Task: estimate the r²SCAN+rVV10 result for BuSH adsorbed on bare β-Mo2N(001) (molecularly adsorbed at 0.69 per nm²) (remark: the surface is metastable, as it has a lower form; at best metastable, as a reacted form is lower in r2SCAN+rVV10).
Answer: Bader net charge on the adsorbed molecule or its fragments -0.08 e and ΔWF on adsorption -0.61 eV

Task: estimate the DFT (r2SCAN) result for Hf0.5Zr0.5O2:Ca (3.12 cat%) in the monoclinic P21/c phase with compensating V_O on 1.56% of sites (polar-phase (001) in-plane lattice, ε∥ = -3%, this phase in its lowest-energy epitaxial orientation, single quasirandom Zr16Hf15CaO63 supercell) (remark: not checked against measurements).
Answer: energy relative to the polar orthorhombic Pca2_1 film -36.2 meV per formula unit

Q: What does transition-state theory on HSE06-D3(BJ)//r²SCAN+rVV10 give for the reaction O-H* + Ru(tmm)(CO)3 → O-Ru(CO)3(tmm·H)* (Ru(tmm)(CO)3 = tricarbonyl(trimethylenemethane)ruthenium) at a full inhibitor layer of acetic acid (bound by AcOH + OH* → C2H3O2* + H2O; 4.1 per nm²), less one molecule per cell, on amorphous TiO2 surface with an OH density of 4.1 nm⁻² (at a gas pressure of 10 Pa, in a 1.46 nm² simulation cell) (remark: not checked against measurements; one patch of a glass that a learned potential made; with estimated vibrations)?
A: The Ea(from adsorbed state, 250 °C) in the Arrhenius rate law is 1.11 eV, the log10(k/s⁻¹) from the adsorbed state at 250 °C is 1.7, the log10 of the reverse rate constant in s⁻¹ at 250 °C is 0.9 and the log10 of the forward turnover frequency in s⁻¹ at 250 °C, neglecting the reverse reaction is -3.8.

Q: What does ωB97M-V//PBE0-D3(BJ) give for the gas-phase reaction GeMe2F2 → GeMe2F + F?
A: The bond-breaking enthalpy at 298 K is 554.5 kJ/mol, the Gibbs energy change on reaction at 298 K and 1 bar is 510 kJ/mol, the Gibbs energy change on reaction at 500 K and 1 bar is 480 kJ/mol and the Gibbs energy change on reaction at 700 K and 1 bar is 450 kJ/mol.

Q: What does rev-vdW-DF2 give for the reaction Al(CH3)2(Cp)* → Al(CH3)(Cp)* + CH3* on Al-terminated Al3Ta(110) (remark: this method missed its lab check; only an estimate, as no saddle converged)?
A: The activation energy from the adsorbed reactant is 0.62 eV and the transition-state energy relative to the gas-phase reactant is -0.91 eV.

Task: estimate the PBEsol on r²SCAN geometries result for Cu-for-Zr substitution in amorphous Cu50Zr50 (arithmetic mean over sites) (remark: not checked against measurements; a learned potential made the glass; only 1 site gave a value).
Answer: E_sub (vs. bulk Cu and bulk Zr) 0.54 eV

Q: What does r²SCAN with spin–orbit coupling + Boltzmann transport with a constant relaxation time give for La3HfSb5 [P6_3/mcm, no. 193] (r²SCAN geometry) (remark: the same calculation in r2SCAN missed its lab check on Hall coefficients for a constant mean free path; without dispersion, so weakly bound layers or chains may lie too far apart; may not be converged; so anisotropic that a polycrystal's value can lie far from the mean)?
A: The ordinary Hall coefficient R0 at 295 K in a weak field parallel to a (negative for electron-like carriers) is 7.29 ×10⁻¹⁰ m³/C, the 295 K low-field ordinary Hall coefficient (B along c, electrons negative, holes positive) is 24.1 ×10⁻¹⁰ m³/C and the orientation-averaged normal Hall coefficient at 295 K (low field, negative for n-type conduction) is 12.9 ×10⁻¹⁰ m³/C.

Task: estimate the r²SCAN on HSE06 geometries result for the complex formed by the silicon self-interstitial and a substitutional germanium impurity (Si_{i}–Ge_{Si}) in diamond cubic Si (charge +1, spin 1/2, about Cs symmetry, nucleus: Ge with 4 Si at 2.39 to 2.43 Å, part of the defect, 3.09 Å from the atom with the most spin) (remark: this charge is never the stable one).
Answer: spin-up minus spin-down electron count in the atom's Voronoi cell 0.014 electrons